DFT results

According to RPBE//r2SCAN+rVV10, the reaction Hf(acac)3* + F* → Hf vacancy + HfF(acac)3(g) at a top Hf atom (originally bonded to 6 F) on HfF4(-111) (1.78 nm² surface cell) (remark: not checked against measurements; a state may be metastable) has a desorption energy of the etch product of -0.79 eV.
At the hybrid DFT (HSE06) level, the (S_O + v_O) complex in α-quartz silica (charge +1, spin 1/2, about C1 symmetry, nucleus: O with 2 Si at 1.61 Å, 1.61 Å from the atom with the most spin) (remark: this charge is never the stable one) shows a net p spin on the atom (in its PAW sphere) of 0.035 electrons.